bare W(110), trichloro(cyclopentadienyl)hafnium adsorbed on a full inhibitor layer of aniline (bound by aniline → C6H6N* + ½ H2; 2.7 per nm²), less one molecule per cell,, 1.48 nm² cell; r2SCAN+rVV10; shortest distance from the molecule's Cl to the surface's W 2.57 angstrom; shortest distance from the molecule's Hf to the surface's W 2.98 angstrom; z-position of the precursor Hf relative to the top heavy atom of the undisturbed layer 0.4 angstrom; net Bader charge of the adsorbed molecule -0.59 e